compound  space group  method  polycrystalline longitudinal sound velocity [km/s]  v_t (polycrystal) [km/s]  θ_D^el [K]
NiPd4In  Cmmm  r²SCAN  4.616  2.176  295.8